With DFT-r2SCAN, we obtain for EuSnI4 in P2/m a crystal density of 4.79 g/cm³, an energy relative to competing phases of -1 meV per atom and an E_coh per atom of 2.94 eV per atom.
With DFT-r2SCAN, we obtain for Ca₃MoO₆(011̄2) surface in R3̄ a specific surface energy of 1.05 J m-2.
Calculations on CeNd₂Os₂ in Immm with DFT-PBEsol yield a heat of formation of -0.10 eV per atom.
With DFT-r2SCAN, we obtain for YCo₂Si₂ in I4/mmm an energy released in the reaction with solid sulfur of 2.77 eV per S atom and a relative mass increase Δm/m0 for the first S uptake step of 14.6 %.